{"compound": "AuCoO2", "space_group": "P63/mmc", "system": "-2.25% uniaxial strain along [0001]", "method": "r²SCAN+rVV10", "calculated smallest direct gap [eV]": 1.350}
{"compound": "Mg4ZnSSe4", "space_group": "P1", "system": "-1% axial strain in the [001] direction", "method": "DD-RSH-CAM", "calculated smallest direct gap [eV]": 4.104}
{"compound": "Te2Se", "space_group": "P6_3mc", "method": "revM11", "calculated smallest direct gap [eV]": 4.381}
{"compound": "guanajuatite (Bi2Se3)", "system": "(001) in-plane biaxial strain of +1.5%", "method": "evGW0@r²SCAN", "remark": "doubtful: the step to a band edge, which was taken from another method's bands, may not hold here", "calculated smallest direct gap [eV]": 1.415, "observed": "unstrained Bi2Se3 (tetradymite type, R-3m): band gap 0.28 eV"}
{"compound": "Mg2SnSe4", "space_group": "Fd-3m", "method": "MN15", "calculated smallest direct gap [eV]": 2.034}
{"compound": "Sn4ZnSe2Te3", "space_group": "R3m", "method": "r²SCAN", "calculated smallest direct gap [eV]": 0.575}
{"compound": "Zn3S2Se", "space_group": "P6_3mc", "system": "2 GPa", "method": "GW (G0W0@r²SCAN)", "calculated smallest direct gap [eV]": 3.118, "median energy of the optical transitions [eV]": 7.538}
{"compound": "LiBGeO4", "space_group": "I-4", "system": "+1% biaxial strain in the (110) plane, other dimensions held", "method": "HSE06@PBE", "calculated smallest direct gap [eV]": 6.869}
{"compound": "LiAgPb2S3", "space_group": "Cm", "method": "HSE", "calculated smallest direct gap [eV]": 2.057, "hole mass (harmonic mean over directions) [m_e]": 0.637}
{"compound": "In7GaSe4S4", "space_group": "P3m1", "system": "1 GPa", "method": "GW (G0W0@PBEsol)", "calculated smallest direct gap [eV]": 1.298}
{"compound": "LiNbWO6", "space_group": "P-42_1m", "method": "HSE", "calculated smallest direct gap [eV]": 3.999, "median energy of the optical transitions [eV]": 8.221}
{"compound": "Cs2ZnSi", "space_group": "Cmcm", "system": "-3% biaxial strain in the (001) plane", "method": "HSEsol+SOC", "calculated smallest direct gap [eV]": 1.026, "hole mass (harmonic mean over directions) [m_e]": 0.552}